- a-In–Ga–Zn–O with cation ratio In:Ga:Zn = 1:3:6, Ga atom (bonded to 4 O; 3.80 Å from the defect) at an O vacancy (charge +2; the missing O was bonded to 1 Ga and 2 Zn; nearest metals Zn at 1.8 Å, Ga at 2.4 Å, Zn at 2.5 Å, Zn at 2.7 Å and Ga at 2.8 Å): DFT-r2SCAN (remark: not checked against measurements; a learned potential made the glass; includes a lasting rearrangement of the glass; without the cell's charged background, about 0.2 eV higher per unit of positive charge; with the core hole its sign may differ) ΔEB(Ga 1s, initial state) with respect to the pristine-film Ga average 0.14 eV, ΔEB(Ga 1s, initial state) with respect to the same site in the defect-free cell -0.12 eV
- bare 4H-SiC(11-20), surface Si atom (bonded to 3 C, and to C of the adsorbate; 0.1 Å above the adsorbate-free surface's top heavy atom) beside reacted SiMe3Cl (split into C2H6ClSi (on C and Si) and CH3 (on Si)), coverage 0.93 per nm²: r2SCAN on r2SCAN+rVV10 geometries (remark: other products may be lower) ground-state QTAIM charge of Si 2.76 e, Bader charge on core-ionised Si, counting the hole's positive charge 1.74 e
- adsorbate-free Mo(110), N atom (in C4H12N2Ti; bonded to 2 C and Ti, and to Mo of the surface) of the adsorbed product of the step Ti(NMe2)3* → Ti(NMe2)2* + NMe2* (earlier: Ti(NMe2)4 dissociates at its bond to NMe2), 0.89 nm⁻² coverage: RPBE ΔSCF on r2SCAN+rVV10 geometries (remark: not checked against measurements; the product may have lower forms) N 1s binding energy shift with respect to N bound to 2 C and one Ti in gas-phase TDMAT (work function of the adsorbate-free surface added) 0.23 eV
- monoclinic HfO2 (P2_1/c), H_{i}-Ta_{Hf} pair, total magnetic moment 1 μB for q = -1 and 2 μB for q = -2, metastable configuration at q = -1: DD-r2SCAN (remark: the pair isn't bound at some charges; such barriers missed their lab check, and real ones can be far lower) classical electron capture barrier at charge -1 from the configuration coordinate diagram 0.00 eV, Marcus activation energy for electron capture by the defect in charge state -1 0.00 eV
- theta-Al2O3, Ga_{Al}-F_{O} pair, charge 0, spin 1/2, on the Al site with 4 O at a mean 1.77 Å and the O site with 3 Al at a mean 1.83 Å, about Cs symmetry, nucleus: O with 3 Al at 1.73 to 1.88 Å, 4.11 Å from the atom with the most spin: PBEsol on HSE06 geometries (remark: this charge is never the stable one) isotropic part of the ¹⁷O hyperfine tensor -13.9 MHz, anisotropic ¹⁷O hyperfine coupling constant b (A∥ = a + 2b) -0.70 MHz, ¹⁷O nuclear quadrupole coupling e²Qq/h 2.48 MHz, Voronoi spin population of the atom 0.006 electrons
- c-In2O3, Na_{i} center, in the q = +1 charge state: DFT-HSE06 minimum principal value of the onsite force-constant tensor Φii of the sodium atom 8.4 eV/Å², intermediate principal value of the onsite force-constant tensor Φii of the sodium atom 8.9 eV/Å², Na self-force constant along the stiffest principal axis 8.9 eV/Å²
- gaseous TeMe(SiH3), name: methyl(silyl)tellurium: binary-encounter-Bethe (BEB) theory on G0W0 levels//ωB97X-D3(BJ) (remark: not checked against measurements) electron-impact ionisation rate coefficient for Maxwellian electrons at kT = 2 eV 9.2e-16 m³/s, electron-impact ionisation rate coefficient for Maxwellian electrons at kT = 3 eV 5.6e-15 m³/s, electron-impact ionisation rate coefficient for Maxwellian electrons at kT = 5 eV 2.9e-14 m³/s, electron-impact ionisation rate coefficient for Maxwellian electrons at kT = 10 eV 1.2e-13 m³/s
- adsorbate-free Cu(111), C atom (bonded to 3 H and Si) of intact adsorbed SiMe(OMe)3, 1.14 nm⁻² coverage: PBEsol ΔSCF on r2SCAN+rVV10 geometries (remark: not checked against measurements; the hole is probably overscreened in this small cell) core-level C 1s binding-energy shift (relative to C bonded to 3 H and Si in gaseous SiMe(OMe)3, after adding the adsorbate-free surface's work function) -0.06 eV
- a-In–Ga–Zn–O with cation ratio In:Ga:Zn = 5:1:6, In atom (bonded to 6 O; 3.24 Å from the defect) at an O vacancy with one H 3.3 Å away (charge -1; as H on metal; the missing O was bonded to 2 In and 2 Zn; the metals nearest to the vacant site are In at 1.6 Å, Zn at 1.8 Å, Zn at 2.0 Å, Zn at 2.3 Å and Zn at 3.6 Å): DFT-r2SCAN (remark: not checked against measurements; a learned potential made the glass; it may ionize in a larger cell; metals trap two of the electrons, and in HSE06 such forms are almost never as stable as charge +1; without the cell's charged background, about 0.2 eV higher per unit of positive charge; with the core hole its sign may differ) ΔEB(In 1s, initial state) with respect to the pristine-film In average -0.31 eV, ΔEB(In 1s, initial state) with respect to the same site in the defect-free cell -0.10 eV
- Si3H8 adsorbed on Si-terminated MnP-type RhSi(011) (axes b < a < c) precovered with 4.4 CH2CHCH2 per nm², supercell area of 1.58 nm²: rev-vdW-DF2 net QTAIM charge on the adsorbate 0.01 e, ΔWF on adsorption -0.07 eV, top harmonic vibrational frequency of the adsorbed species 2163 cm-1
- amorphous In-Zn oxide (In:Zn = 1:2), Zn atom (bonded to 4 O; 3.04 Å from the defect) at an O vacancy holding two H (charge 0; as two H on metals; the missing O was bonded to 2 In and 2 Zn; nearest metals Zn at 1.9 Å, In at 2.4 Å, Zn at 2.6 Å, In at 2.8 Å and Zn at 3.0 Å): DFT-r2SCAN (remark: such values missed their lab check; a learned potential made the glass) ⁶⁷Zn NQCC (C_Q) -18.8 MHz, quadrupolar asymmetry parameter ηQ 0.23
- the transition state of the gas-phase protolysis SiH2I2 + (CH3)3CNH2 → SiH2INHC(CH3)3 + HI, singlet path: ωB97X-D3(BJ) d(Si–I) of the breaking bond 3.75 Å, Mayer bond order of the breaking Si–I bond 0.06, d(H–N) of the breaking bond 1.49 Å, Mayer bond order of the breaking H–N bond 0.21, d(Si–N) of the forming bond 1.76 Å, BO_Mayer(Si–N) of the forming bond 1.01
- OsAl (Pm-3m), Ti solute, rich limits from the elemental reference phases or the onset of spontaneous vacancy formation, neglecting secondary compound phases: RPBE on r2SCAN geometries (remark: the same calculation in r2SCAN missed its lab check; this route is in doubt) Q (V_Os mechanism, equilibrium, Os-rich, from the most stable site) 5.17 eV, equilibrium activation energy for diffusion by the Os vacancy mechanism, relative to its most stable site (Al-rich limit) 3.08 eV
- a-In–Ga–Zn–O with cation ratio In:Ga:Zn = 1:4:1, hydroxyl's O at interstitial H (charge +1): HSE06 on r2SCAN geometries (remark: such values missed their lab check; a learned potential made the glass; some sites include a lasting rearrangement of the glass) mean magnitude of the ¹⁷O quadrupolar coupling constant C_Q over the 6 sites coordinated by 1 In and 1 Ga 7.14 MHz, mean magnitude of the ¹⁷O quadrupolar coupling constant C_Q over the 3 sites coordinated by 1 In and 2 Ga 3.88 MHz, mean absolute value of C_Q(O-17) over the 4 sites bonded to 1 In, 1 Ga plus 1 Zn 5.29 MHz
- bare Co(0001) substrate, ordered monolayer of the alkyne C12H5F17 (R-C≡CH → RCC* + ½ H2, R = 1H,1H,2H,2H-perfluorodecyl), surface density 3.17 molecules per nm², 1 in each cell: rev-vdW-DF2 (remark: this kind of calculation missed its lab check) coating thickness t (highest atom of the surface before coating to highest atom of the monolayer, H ignored) 12.0 Å
- ZrO2:Nd (Pca2₁, 6.25% cation-site substitution, 1.56% of O sites vacant for charge balance), film orientation (001), 0% biaxial strain, Zr30Nd2O63 simulation cell, one quasi-random structure: DFT (LDA) (remark: not checked against measurements) lattice constant a 5.234 Å, lattice constant b 5.039 Å, lattice parameter c 5.069 Å
- a-Ga2O3, Ga atom (bonded to 4 O; 3.26 Å from the defect) at interstitial H (charge -1; as H on metal; nearest metals Ga at 1.6 Å, Ga at 2.5 Å, Ga at 3.0 Å, Ga at 3.2 Å and Ga at 3.3 Å): DFT-r2SCAN (remark: such values missed their lab check; a learned potential made the glass; usually not the lowest form at this charge; includes a lasting rearrangement of the glass) C_Q (e²qQ/h) of ⁷¹Ga 5.7 MHz, quadrupolar asymmetry parameter ηQ 0.52
- ferroelectric Pca2_1 Hf0.5Zr0.5O2(001) film sandwiched between Mo(110) electrodes under short-circuit conditions, 8 cation planes thick, ordered alloy, bcc Mo strained to fit the film, abrupt single-domain model, polarization relative to cubic fluorite, Pt replacing the metal in the top electrode's first plane, P pointing toward the top interface: RPBE on r2SCAN+rVV10 geometries (remark: the same calculation in HSE06 missed its lab check; an electrode reconstructed) n-type Schottky barrier with polarisation pointing away from the interface 1.63 eV, electron Schottky barrier height with polarization pointing toward the interface 2.94 eV, hole injection barrier at the electrode from which the polarization points away 2.58 eV, φBp at the interface where P points from the film into the electrode 1.26 eV
- a-In–Ga–Zn–O with cation ratio In:Ga:Zn = 2:1:1, Zn atom (neighbours O at 1.90, 1.92, 2.04 and 2.20 Å; nearest metal Zn at 2.90 Å; 3.39 Å from the defect) at an O vacancy (charge +2; the missing O was bonded to 1 In, 2 Ga and 1 Zn; nearest metals Ga at 2.1 Å, Ga at 2.3 Å, In at 2.7 Å, Ga at 3.0 Å and Zn at 3.0 Å): LAK ΔSCF on r2SCAN geometries (remark: not checked against measurements; a learned potential made the glass; includes a lasting rearrangement of the glass; without the cell's charged background, about 0.2 eV higher per unit of positive charge) ΔEB(Zn 2p) with respect to the pristine-film Zn average 0.43 eV
- Mg at the coincidence interface of Ir(111) with Al-terminated α-Al2O3(0001), one solute atom per 0.77 nm², matched at 3:1 surface cells, rotated by 30°, Al2O3 strained by -1.1% and -1.1%: DFT-r2SCAN (remark: this method missed its lab check; an idealized interface, with no sites tried inside the Al2O3; the cell's two interfaces act on each other across the thin layer) Rice-Wang change in work of separation per solute atom, solute on the Ir fracture surface (negative if embrittling) -0.17 eV, change in work of separation per area for cleavage that leaves the solute on iridium -0.04 J/m2
- IrO2 (P42/mnm), Cl migration by the interstitial mechanism, at rest Cl takes a site of O and pushes that atom out, at the highest saddle for diffusion in three dimensions, Cl next to 3 Ir and 6 O, host O displaced off the lattice sites: DFT-r2SCAN closest Cl-Ir contact 2.19 Å, closest Cl-O contact 2.58 Å, Cl offset from the closest perfect-lattice O position (a vacancy) 0.42 Å
- titanium disilicide (Fddd, no. 70), substitutional K on the Ti site: DFT-r2SCAN (remark: not checked against measurements) solution energy of K relative to bulk K and bulk Ti 7.55 eV
- one extra Ge atom in organosilicate glass (SiCOH) with a 1:1 methyl:Si ratio, averaged over the lowest-energy site in each cell: DD-PBE0 on r2SCAN geometries (remark: not checked against measurements; the glass is a bond-switching model) (2+/0) charge transition level above the VBM 3.71 eV
- GaAlSb2 (P-4m2), C_{Sb} center, atomically ordered alloy, growth limit most favourable to defect formation, carbon and antimony chemical potentials of 0 and -0.09 eV, respectively, measured from the elements: r2SCAN+rVV10 with HSE06 band edges (remark: not checked against measurements) ΔEf(q = -1) with the Fermi energy at the VBM 2.56 eV, defect formation energy E^f for a mid-gap Fermi level 2.02 eV
- (0001)-oriented wurtzite-type Al0.86Sc0.14N between Co(0001) electrodes at zero bias, abrupt-interface single-domain model, film of 8 cation layers, zigzag-chain ordering of the minority cation, hcp Co coherently strained to the film: PBEsol with a finer k-mesh on r2SCAN+rVV10 geometries (remark: the same calculation in r2SCAN+rVV10 missed its lab check; an electrode reconstructed; includes any change in the interface's bonding) ΔφBn on switching P from pointing toward the electrode to pointing away from it -0.20 eV
- siloxane-terminated α-quartz SiO2(0001), band of the rock of CH3 bonded to Si (mixed with the antisymmetric Si-C stretch of CH3 bonded to Si; the 3rd highest in wavenumber of 3 such; 2 modes per cell) at the reacting site after the step SiMe3(NMe2) → SiMe3* + NMe2*, 1.4 nm² surface cell: r2SCAN+rVV10 (remark: such values missed their lab check in r2SCAN+rVV10; the product may have lower forms) lower end of the band's harmonic frequency range 660 cm-1, harmonic vibrational frequency of the band's highest mode 692 cm-1
- perovskite-phase KTaO3, (111) film coherently strained by +2% in plane, Cm space group: DFT-PBEsol (remark: not checked against measurements) strain energy relative to the unstrained cell 53.4 meV per formula unit, average in-plane stress (tensile positive) 6.4 GPa
- reaction of Mo(CH2CHCH2)4 with HCOOH to form Mo(CH2CHCH2)3(HCOO) and CH3CHCH2 in the gas phase: transition-state theory with Eckart tunneling on ωB97M-V//ωB97X-D3(BJ) (remark: this method missed its lab check on rates; part of the path wasn't followed, so the barrier may be higher) log10 P_rxn (per collision, T = 100 °C, high-pressure limit) -17.4, log10 P_rxn (per collision, T = 200 °C, high-pressure limit) -14.8, log10 P_rxn (per collision, T = 300 °C, high-pressure limit) -13.1, log10 P_rxn (per collision, T = 400 °C, high-pressure limit) -11.8
- gas-phase dissociative ionization e⁻ + MoEtCl4 → MoCl4 + C2H5⁺ + 2 e⁻: CCSD(T)//ωB97X-D3(BJ) (remark: not checked against measurements; some of this molecule's thresholds have a large triples correction) thermodynamic threshold energy at 0 K 9.16 eV
- wurtzite AlN, Pt_{Al} center, charge -1, spin 1, about Cs symmetry, nucleus: N with 3 Al at 1.84 to 1.85 Å and 1 Pt at 2.17 Å, 2.17 Å from the atom with the most spin: r2SCAN on HSE06 geometries e²Qq/h (¹⁴N) 2.34 MHz, Voronoi spin population of the atom 0.187 electrons
- Ge(100)-2×1 surface saturated with H–Ge–Ge–OH dimers, all oriented the same way within a row, Si atom (in C4H12NSi; bonded to 2 H and N, and to O of the surface) of the adsorbed product of the step O-H* + SiH2(NEt2)2 → O-SiH2(NEt2)* + HNEt2, 0.78 nm⁻² coverage: r2SCAN+rVV10 (remark: the product may have lower forms) length of the Si–H bond 1.49 Å, length of the Si–N bond 1.75 Å, d(Si–O_surf) 1.62 Å, height relative to the topmost heavy atom of the surface before adsorption 0.7 Å
- CeO2 (Fm-3m), cubic fluorite phase, [100] tensile loading, zero lateral and shear stresses: DFT-PBEsol (remark: not checked against measurements; in r2SCAN an instability sets in before the peak) critical engineering strain εc at peak tensile stress 47.5 %